Simulation summary

crystal, symmetry, system, method, remark, result
tetragonal SrTiO3, I4/mcm, "Ir on Ti's site, charge -1, atom: Ti with 6 O at 1.88 to 1.98 Å, 3.9 Å from the defect", r²SCAN ΔSCF, "such values missed their lab check, which had only other elements", binding-energy shift of the Ti 2p photoemission peak from its position in the defect-free material -0.50 eV; initial-state contribution to the Ti 2p core-level shift relative to the perfect crystal -0.17 eV; final-state term of the Ti 2p CLS (referenced to the defect-free bulk) -0.33 eV
TiN(111)/Hf0.5Zr0.5O2/TiN(111) heterostructure with an orthorhombic Hf0.5Zr0.5O2 layer, -, "Ti atom (bonded to 2 O at 1.97 to 2.21 Å, 3 N at 1.99 to 2.10 Å and 1 F at 2.22 Å; bonded to the added F; in the electrode's outer plane that the polarization points towards) at interstitial F (1.1 Å outside the electrode's outer plane that the polarization points towards) in a stack", r²SCAN ΔSCF, atoms' shifts narrowly missed their lab check; one small model of the interface; the stack's own moments are left out, Ti 2p BE shift vs. the same atom without the defect 0.08 eV